First-principles data

formula & space group & case & functional & result \\
\hline
ordered Cd0.5Zn0.5Te & #122 & Sn(Te) center & the study of a defect (r2SCAN+rVV10, against HSE06's band edges) & mid-gap defect formation energy in the most favourable chemical-potential limit 1.86 eV \\
ordered Ga0.5Al0.5As0.5P0.5 & #160 & Co(Al) center & the study of a defect (r2SCAN, against HSE06's band edges) & mid-gap defect formation energy in the most favourable chemical-potential limit 1.32 eV \\
ZnAlPS & R3m & Mg on Al's site & the study of a defect (r2SCAN, against HSE06's band edges, with one trapped carrier's self-interaction removed) & mid-gap defect formation energy in the most favourable chemical-potential limit 1.08 eV \\
Bi4SeS5 & C2/m & interstitial Fe & the study of a defect (r2SCAN+rVV10, against HSE06's band edges) & mid-gap defect formation energy in the most favourable chemical-potential limit -1.77 eV; formation energy of the interstitial with the Fermi level at midgap, referenced to the pure element -2.08 eV \\
rutile TiO2 & #136 & Li(i) center & the study of a defect (r2SCAN, against HSE06's band edges, with one trapped carrier's self-interaction removed) & mid-gap defect formation energy in the most favourable chemical-potential limit -0.68 eV; formation energy of the interstitial with the Fermi level at midgap, referenced to the pure element -2.52 eV \\
Ga3AlN4 & Pm & V on Ga's site & the study of a defect (r2SCAN, against HSE06's band edges) & mid-gap defect formation energy in the most favourable chemical-potential limit 1.14 eV \\
NaB3 & #127 & Nb(B) center & the study of a defect (r2SCAN, against HSE06's band edges) & mid-gap defect formation energy in the most favourable chemical-potential limit 7.38 eV; defect formation energy E_f (most stable site, EF at mid-gap, growth conditions favoring the defect) 7.38 eV \\
Ca3Si2O7 & #14 & Cr(Si) center & the study of a defect (r2SCAN, against HSE06's band edges) & mid-gap defect formation energy in the most favourable chemical-potential limit 0.90 eV \\